Q: What does PET-OMat-S (machine-learned potential) give for Pt2Al (Pnma, No. 62) (ε_biax = +1% in the (100) plane)?
A: The E_strain is 2.849 meV per atom and the mean biaxial stress (tension positive) is 3.025 GPa.

Task: estimate the PET-MAD-S 1.6 (machine-learned potential) result for Zr2Zn3Al3 (Pmmm, No. 47) (ε_biax = -1.5% in the (100) plane).
Answer: E_strain 4.205 meV per atom and mean biaxial stress (tension positive) -2.741 GPa

Task: estimate the MEAM (force field) result for CoPt7 (Fm-3m, No. 225) (ε_biax = -2% in the (001) plane).
Answer: E_strain 9.820 meV per atom and mean biaxial stress (tension positive) -5.640 GPa

Q: What does PET-OMat-S (machine-learned potential) give for La2NiSb (Pnma, No. 62) (uniaxial [001] strain of -1%)?
A: The E_strain is 0.390 meV per atom and the σ (uniaxial, tension positive) is -0.443 GPa.

Task: estimate the r2SCAN meta-GGA result for Ga4BPAs4 (Imm2, No. 44) (ε_biax = -1% in the (100) plane).
Answer: E_strain 2.441 meV per atom and mean biaxial stress (tension positive) -1.959 GPa

Q: What does PET-MAD-S 1.6 (machine-learned potential) give for NbPdSi (Pnma, No. 62) (ε = +2% along [100], all other strain components zero)?
A: The E_strain is 4.817 meV per atom and the σ (uniaxial, tension positive) is 5.019 GPa.

Q: What does PET-OMat-S (machine-learned potential) give for CeIr3 (R-3m, No. 166) (uniaxial [11-20] strain of -0.8%)?
A: The E_strain is 0.757 meV per atom and the σ (uniaxial, tension positive) is -1.639 GPa.

Q: What does PET-OMat-S (machine-learned potential) give for AuRhGeS4 (Imma, No. 74) (ε_biax = -0.75% in the (100) plane)?
A: The E_strain is 1.108 meV per atom and the mean biaxial stress (tension positive) is -1.290 GPa.

Q: What does DFT (PBEsol) give for Mg7CdSi4 (P-43m, No. 215) (applied [110]–[001] shear of +1.5%)?
A: The E_strain is 0.585 meV per atom and the shear stress σs is 0.616 GPa.

Q: What does PET-OMat-S (machine-learned potential) give for Hf2Ni2Au (P4/mbm, No. 127) (-3% biaxial strain in (100), no Poisson relaxation)?
A: The E_strain is 34.23 meV per atom and the mean biaxial stress (tension positive) is -12.17 GPa.

Task: estimate the PET-OMat-S (machine-learned potential) result for MgScIr4 (F-43m, No. 216) (uniaxial [111] strain of +0.5%).
Answer: E_strain 0.367 meV per atom and σ (uniaxial, tension positive) 1.401 GPa

Q: What does r2SCAN+D3(BJ) give for InGa7Te3Se5 (P3m1, No. 156) (ε_biax = +3% in the (0001) plane)?
A: The E_strain is 14.29 meV per atom and the mean biaxial stress (tension positive) is 2.760 GPa.

Task: estimate the r2SCAN+rVV10+SOC result for CuAuInAlTe4 (I-4) (-1.6% biaxial strain in the (110) plane).
Answer: E_strain 4.476 meV per atom and mean biaxial stress (tension positive) -1.521 GPa

Task: estimate the PET-OMat-S (machine-learned potential) result for W2MnPtNi2 (P4mm, No. 99) (ε_biax = +0.8% in the (100) plane).
Answer: E_strain 1.251 meV per atom and mean biaxial stress (tension positive) 0.756 GPa

Q: What does PET-OMAD-S (machine-learned potential) give for YNiGe2 (Cmcm, No. 63) (ε_biax = +2% in the (010) plane)?
A: The E_strain is 4.764 meV per atom and the mean biaxial stress (tension positive) is 2.197 GPa.

Task: estimate the SevenNet-0 (machine-learned potential) result for cubic perovskite LaAlO3 (ε_biax = +2% in the (001) plane).
Answer: E_strain 8.740 meV per atom and mean biaxial stress (tension positive) 6.144 GPa

Q: What does PET-OMat-S (machine-learned potential) give for LaCoO3 (R-3c) (+1% biaxial strain in the (0001) plane)?
A: The E_strain is 1.376 meV per atom and the mean biaxial stress (tension positive) is 1.887 GPa.

Task: estimate the r2SCAN meta-GGA result for MgTi2TaO6 (R3, No. 146) (+1.6% biaxial strain in (0001), no Poisson relaxation).
Answer: E_strain 7.260 meV per atom and mean biaxial stress (tension positive) 7.058 GPa

Task: estimate the DFT (PBEsol) result for Fe7Al (I4/mmm, No. 139) (ε_biax = +3.6% in the (001) plane).
Answer: E_strain 14.12 meV per atom and mean biaxial stress (tension positive) 5.577 GPa

Q: What does r2SCAN meta-GGA give for K2Li2SrP2 (R-3m, No. 166) (ε_biax = -1% in the (0001) plane)?
A: The E_strain is 0.381 meV per atom and the mean biaxial stress (tension positive) is -0.252 GPa.

Task: estimate the HISS result for MgCdGe (F-43m, No. 216) (uniaxial [111] strain of +2.25%) (remark: doubtful: the result may have an error that comes from the set-up or the analysis).
Answer: E_strain 4.728 meV per atom and σ (uniaxial, tension positive) 2.879 GPa

Task: estimate the MACE-MPA-0 (machine-learned potential) result for Sr3Ta2O8 (R-3m, No. 166) (uniaxial [1-100] strain of -1%) (remark: doubtful: the cells may differ in a second way, such as a distortion that only some of them made, so their differences needn't come from the stated change).
Answer: E_strain -1.086 meV per atom and σ (uniaxial, tension positive) -1.257 GPa

Q: What does DFT (PBEsol) give for MgTiF6 (P-31c, No. 163) (uniaxial [0001] strain of -3%)?
A: The E_strain is 3.363 meV per atom and the σ (uniaxial, tension positive) is -2.818 GPa.

Task: estimate the EAM (force field) result for FePt2Pd6 (C2/m, No. 12) (applied [001]–[010] shear of +3%).
Answer: E_strain 3.513 meV per atom and shear stress σs 2.604 GPa